- LaPd2Zn10 [Fmmm]: r2SCAN interband ε2 (3 eV) 8.8, interband ε2 (5 eV) 6.3
- LaAu2GaAl [P4/nmm]: r2SCAN interband ε2 (3 eV) 8.1, interband ε2 (5 eV) 8.5
- CaYZnIn [F-43m]: r2SCAN interband ε2 (0.5 eV) 77, interband ε2 (0.75 eV) 56, interband ε2 (1 eV) 18, interband ε2 (1.25 eV) 9.0, interband ε2 (1.5 eV) 8.2, interband ε2 (2 eV) 21
- ScPt6Cu [P4/mmm]: r2SCAN interband ε2 (3 eV) 17, interband ε2 (5 eV) 7.7
- LaMg7Ni5 [Imm2]: r2SCAN interband ε2 (3 eV) 13, interband ε2 (5 eV) 4.2
- Ag4La3Zn2 [C2/m]: r2SCAN interband ε2 (3 eV) 5.6, interband ε2 (5 eV) 5.2
- ScNi2Al2 [P4/nmm]: r2SCAN interband ε2 (3 eV) 12, interband ε2 (5 eV) 7.2
- Pb3SiZr5 [P63/mcm]: r2SCAN interband ε2 (3 eV) 16, interband ε2 (5 eV) 13
- Ge2MnVY [I-4m2]: r2SCAN interband ε2 (3 eV) 13, interband ε2 (5 eV) 8.4
- Co5P2Pa [Immm]: r2SCAN interband ε2 (0.5 eV) 35, interband ε2 (0.75 eV) 29, interband ε2 (1 eV) 34, interband ε2 (1.25 eV) 43, interband ε2 (1.5 eV) 36, interband ε2 (2 eV) 31
- ordered Y2AgGa0.5Al0.5 [R-3m]: r2SCAN interband ε2 (0.5 eV) 39, interband ε2 (0.75 eV) 42, interband ε2 (1 eV) 19, interband ε2 (1.25 eV) 23, interband ε2 (1.5 eV) 23, interband ε2 (2 eV) 15
- AlMn5V4 [P4/mmm]: r2SCAN interband ε2 (0.5 eV) 44, interband ε2 (0.75 eV) 28, interband ε2 (1 eV) 19, interband ε2 (1.25 eV) 18, interband ε2 (1.5 eV) 25, interband ε2 (2 eV) 17
- HfRh5Zn2 [I4/mmm]: r2SCAN interband ε2 (3 eV) 16, interband ε2 (5 eV) 7.8
- Co3Mg2P [R-3m]: r2SCAN interband ε2 (0.5 eV) 36, interband ε2 (0.75 eV) 27, interband ε2 (1 eV) 42, interband ε2 (1.25 eV) 48, interband ε2 (1.5 eV) 35, interband ε2 (2 eV) 22
- Zr2Zn3Ga3 [Pmmm]: r2SCAN interband ε2 (3 eV) 22, interband ε2 (5 eV) 12
- BaCaRh4 [F-43m]: r2SCAN interband ε2 (3 eV) 11, interband ε2 (5 eV) 6.0
- MnO4Rh [Cmmm]: r²SCAN+U interband ε2 (0.5 eV) 13, interband ε2 (0.75 eV) 4.1, interband ε2 (1 eV) 2.4, interband ε2 (1.25 eV) 2.8, interband ε2 (1.5 eV) 4.5, interband ε2 (2 eV) 9.4
- Ti2Rh5Sn [Pbam]: r2SCAN interband ε2 (0.5 eV) 31, interband ε2 (0.75 eV) 27, interband ε2 (1 eV) 35, interband ε2 (1.25 eV) 32, interband ε2 (1.5 eV) 32, interband ε2 (2 eV) 39
- Al5Mn2Nb [I4/mmm]: r2SCAN interband ε2 (0.5 eV) 39, interband ε2 (0.75 eV) 37, interband ε2 (1 eV) 32, interband ε2 (1.25 eV) 28, interband ε2 (1.5 eV) 29, interband ε2 (2 eV) 23
- IrNbTaZr [F-43m]: r2SCAN interband ε2 (0.5 eV) 80, interband ε2 (0.75 eV) 66, interband ε2 (1 eV) 53, interband ε2 (1.25 eV) 61, interband ε2 (1.5 eV) 42, interband ε2 (2 eV) 25
- La3NiAl5 [P-62m]: r2SCAN interband ε2 (3 eV) 14, interband ε2 (5 eV) 7.7
- Ni5Sn2Sr [Immm]: r2SCAN interband ε2 (3 eV) 9.2, interband ε2 (5 eV) 6.3
- ordered W0.25Mo0.75 [R-3m]: r2SCAN interband ε2 (0.5 eV) 16, interband ε2 (0.75 eV) 21, interband ε2 (1 eV) 20, interband ε2 (1.25 eV) 18, interband ε2 (1.5 eV) 20, interband ε2 (2 eV) 31
- BaIn2Pd2 [P4/nmm]: r2SCAN interband ε2 (3 eV) 6.4, interband ε2 (5 eV) 4.1
- Pt8Ga2As [P4/mmm]: r2SCAN interband ε2 (0.5 eV) 22, interband ε2 (0.75 eV) 18, interband ε2 (1 eV) 22, interband ε2 (1.25 eV) 41, interband ε2 (1.5 eV) 48, interband ε2 (2 eV) 44
- AuBi4Pt3Sr2 [P-4m2]: r²SCAN+rVV10 interband ε2 (3 eV) 11, interband ε2 (5 eV) 7.9
- BaO2Pd [P4/mmm]: r2SCAN interband ε2 (0.5 eV) 0.41, interband ε2 (0.75 eV) 0.10, interband ε2 (1 eV) 0.27, interband ε2 (1.25 eV) 2.7, interband ε2 (1.5 eV) 3.5, interband ε2 (2 eV) 1.2
- MoTaW [I4mm]: r2SCAN interband ε2 (0.5 eV) 35, interband ε2 (0.75 eV) 35, interband ε2 (1 eV) 41, interband ε2 (1.25 eV) 35, interband ε2 (1.5 eV) 29, interband ε2 (2 eV) 23
- Ag4LaY3 [P4/mmm]: r2SCAN interband ε2 (3 eV) 8.1, interband ε2 (5 eV) 5.9
- Ga3NbRh4 [Pmma]: r2SCAN interband ε2 (0.5 eV) 47, interband ε2 (0.75 eV) 40, interband ε2 (1 eV) 43, interband ε2 (1.25 eV) 29, interband ε2 (1.5 eV) 24, interband ε2 (2 eV) 19
- Zr2PTe2 [R-3m]: r²SCAN+rVV10 interband ε2 (3 eV) 15, interband ε2 (5 eV) 6.8
- Ru2Ir [Cmcm]: r2SCAN interband ε2 (0.5 eV) 73, interband ε2 (0.75 eV) 51, interband ε2 (1 eV) 41, interband ε2 (1.25 eV) 36, interband ε2 (1.5 eV) 40, interband ε2 (2 eV) 46